Calculated properties

| Formula | Symmetry | Method | Result |
|---|---|---|---|
| Rb3Tl(SeO4)2 | P-3m1 | r2SCAN | density of states effective mass for electrons 0.60 m_0; 300 K effective density of conduction-band states NC 1.2e+19 cm⁻³; spacing of the two lowest CBs 1.35 eV; hole mass 2.9 m_0; mdh* 4.1 m_0; valence-band effective DOS at room temperature 2.1e+20 cm⁻³ |
| C14H10HgN6S2 | C2/c | r2SCAN+rVV10 | density of states effective mass for electrons 2.6 m_0; 300 K effective density of conduction-band states NC 1.1e+20 cm⁻³; spacing of the two lowest CBs 0.00 eV; hole mass 17 m_0; mdh* 7.6 m_0; valence-band effective DOS at room temperature 5.2e+20 cm⁻³ |
| CuIn2S4 | Imma | r2SCAN | density of states effective mass for electrons 3.6 m_0; 300 K effective density of conduction-band states NC 1.7e+20 cm⁻³; energy separation to the next conduction band of the same spin 0.27 eV; hole mass 2.3 m_0; mdh* 5.5 m_0; valence-band effective DOS at room temperature 3.2e+20 cm⁻³ |
| Rb2CuInCl6 | Fm-3m | r2SCAN+rVV10 | density of states effective mass for electrons 0.27 m_0; 300 K effective density of conduction-band states NC 3.6e+18 cm⁻³; spacing of the two lowest CBs 4.02 eV; hole mass 1.3 m_0; mdh* 6.9 m_0; valence-band effective DOS at room temperature 4.5e+20 cm⁻³ |
| BaNd2NiO5 | Immm | r2SCAN+U | density of states effective mass for electrons 0.97 m_0; 300 K effective density of conduction-band states NC 2.4e+19 cm⁻³; energy separation to the next conduction band of the same spin 0.88 eV; hole mass 1.9 m_0; mdh* 5.1 m_0; valence-band effective DOS at room temperature 2.9e+20 cm⁻³ |
| GaZrBr7 | Pc | r2SCAN+rVV10 | density of states effective mass for electrons 7.8 m_0; 300 K effective density of conduction-band states NC 5.5e+20 cm⁻³; spacing of the two lowest CBs 0.00 eV; hole mass 10 m_0; mdh* 7.8 m_0; valence-band effective DOS at room temperature 5.5e+20 cm⁻³ |
| Cs2Sc2PaSe6 | C2/m | r2SCAN+rVV10 | density of states effective mass for electrons 1.5 m_0; 300 K effective density of conduction-band states NC 4.7e+19 cm⁻³; energy separation to the next conduction band of the same spin 0.10 eV; energy distance to the bottom of the conduction band of opposite spin 0.08 eV; mdh* 13 m_0; valence-band effective DOS at room temperature 1.2e+21 cm⁻³ |
| C12H15ClN4O3 | P-1 | r2SCAN+rVV10 | density of states effective mass for electrons 8.7 m_0; 300 K effective density of conduction-band states NC 6.5e+20 cm⁻³; spacing of the two lowest CBs 0.26 eV; hole mass 26 m_0; mdh* 18 m_0; valence-band effective DOS at room temperature 2e+21 cm⁻³ |
| Ra2Sr2Sb2O | I4/mmm | r2SCAN+rVV10 | density of states effective mass for electrons 0.30 m_0; 300 K effective density of conduction-band states NC 4.1e+18 cm⁻³; spacing of the two lowest CBs 1.02 eV; hole mass 0.33 m_0; mdh* 0.76 m_0; valence-band effective DOS at room temperature 1.7e+19 cm⁻³ |
| AgAl(SeO4)2 | P-3 | r2SCAN | density of states effective mass for electrons 0.47 m_0; 300 K effective density of conduction-band states NC 8.1e+18 cm⁻³; spacing of the two lowest CBs 1.70 eV; hole mass 6.9 m_0; mdh* 25 m_0; valence-band effective DOS at room temperature 3.2e+21 cm⁻³ |
| Li2PbNpCl8 | P-1 | r2SCAN+rVV10 | density of states effective mass for electrons 13 m_0; 300 K effective density of conduction-band states NC 1.2e+21 cm⁻³; energy separation to the next conduction band of the same spin 0.03 eV; energy distance to the bottom of the conduction band of opposite spin 0.51 eV; hole mass 2.7 m_0; mdh* 2.2 m_0 |
| barium manganese arsenide (BaMn2As2) | I4/mmm | r2SCAN | density of states effective mass for electrons 0.64 m_0; 300 K effective density of conduction-band states NC 1.3e+19 cm⁻³; energy separation to the next conduction band of the same spin 0.05 eV; hole mass 0.95 m_0; mdh* 1.7 m_0; valence-band effective DOS at room temperature 5.5e+19 cm⁻³ |
| TlCu2O4 | C2/c | r2SCAN | density of states effective mass for electrons 1.3 m_0; 300 K effective density of conduction-band states NC 3.7e+19 cm⁻³; energy separation to the next conduction band of the same spin 0.40 eV; hole mass 4.1 m_0; mdh* 9.2 m_0; valence-band effective DOS at room temperature 7e+20 cm⁻³ |
| Mg2MnNbO6 | P1 | r2SCAN+U | density of states effective mass for electrons 9.3 m_0; 300 K effective density of conduction-band states NC 7.1e+20 cm⁻³; energy separation to the next conduction band of the same spin 1.36 eV; hole mass 4.2 m_0; mdh* 4.7 m_0; valence-band effective DOS at room temperature 2.6e+20 cm⁻³ |
| Sn4(C2O4)(PO4)2 | P21/c | r2SCAN | density of states effective mass for electrons 13 m_0; 300 K effective density of conduction-band states NC 1.1e+21 cm⁻³; spacing of the two lowest CBs 0.00 eV; hole mass 2.0 m_0; mdh* 1.9 m_0; valence-band effective DOS at room temperature 6.8e+19 cm⁻³ |
| Na6Si2S7 | C2/c | r2SCAN | density of states effective mass for electrons 0.36 m_0; 300 K effective density of conduction-band states NC 5.4e+18 cm⁻³; spacing of the two lowest CBs 0.29 eV; hole mass 6.6 m_0; mdh* 7.2 m_0; valence-band effective DOS at room temperature 4.9e+20 cm⁻³ |